Calculated properties

HSE06 run on an O vacancy near the interface of GeO2 on Ge(110), 4.4 Å into the amorphous GeO2 from interface 1, at a site bonded to 2 Ge (remark: one site in one model; shallow levels aren't counted) finished: q for all EF within the Ge band gap = 0.00 e